Calculated properties

1. ZnSc2SnN4 in I-4, on the lattice of ZnAl2SnN4: AM05 theoretical lowest direct bandgap 3.012 eV